First-principles data

AgLuS₂ (space group C2, no. 5)
functional: DFT-PBEsol
lowest ω_opt(Γ) (< 0 if imaginary): 46.59 cm^-1
relative permittivity εr (electronic contribution, averaged over directions): 8.351
lattice thermal conductivity at 300 K, averaged over x, y and z: 1.452 W m-1 K-1
orientation-averaged phonon thermal conductivity at 300 K for isotopically pure material: 1.454 W m-1 K-1
long-wavelength index of refraction (isotropic average): 2.890

Ag₂BeGeSe₄ (space group I4̄, no. 82)
functional: HISS+SOC
calculated bandgap: 2.22 eV

CoMnSi₂ (space group P4/mmm, no. 123)
functional: DFT (LDA)
DOS within ~0.4 eV of EF: 0.388 states/eV per atom

Cu₂Se₄ZnZr (space group I4̄2m, no. 121), [001]–[100] shear strain: +1.5%
functional: HSE12
calculated bandgap: 2.13 eV